Calculations on monoclinic SnGeTe2S2 (space group C2) with PBEsol yield a V/N of 30.5 Å³ per atom.